Computed values

At the r2SCAN+rVV10 level, CoAgCl3 (space group R32) shows a degree of spin polarisation of a current flowing in the best direction of 0.0 %, a largest altermagnetic splitting between spin-up and spin-down bands of 0.00 eV, an average AM spin splitting of 0.000 eV and an energy gain of the most stable altermagnetic configuration over the lowest non-altermagnetic one of -9.2 meV per magnetic atom.